Q: What does r2SCAN+U give for HgMn₄In₂Te₄O₂₄ in P1̄, no. 2?
A: The E_f is -1.46 eV per atom.